r²SCAN gives cubic Ru₂VSb [Fm3̄m] a net spin moment of 0.00 Bohr magnetons per atom.
r2SCAN+U+rVV10 gives cubic Mn₂NF₃ [F4̄3m] a net spin moment of 1.33 Bohr magnetons per atom.
r²SCAN predicts that monoclinic MgIn₂Ga [P2₁/m] has a net spin moment of 0.00 Bohr magnetons per atom.
r2SCAN+U gives CoGaNbO6 [Pna21] a net spin moment of 0.00 Bohr magnetons per atom.
r²SCAN predicts that tetragonal ScCr₂Co [P4mm] has a net spin moment of 0.00 Bohr magnetons per atom.
r²SCAN gives monoclinic Y₄CoSi₂ [P2₁] a net spin moment of 0.00 Bohr magnetons per atom.
r2SCAN+rVV10 predicts that monoclinic Ti₂Au₅As₂ [Pc] has a net spin moment of 0.00 Bohr magnetons per atom.
r²SCAN gives MnRuSi [P-62m] a net spin moment of 1.35 Bohr magnetons per atom.
r²SCAN gives orthorhombic AuRuO₂ [Imm2] a net spin moment of 0.00 Bohr magnetons per atom.
r2SCAN+U gives trigonal W₂O₅ [P3̄m1] a net spin moment of 0.00 Bohr magnetons per atom.
r²SCAN gives triclinic Ca₃TiO₅ [P1̄] a net spin moment of 0.00 Bohr magnetons per atom.
r²SCAN gives orthorhombic CdGa₆GeAs₈ [Imm2] a net spin moment of 0.00 Bohr magnetons per atom.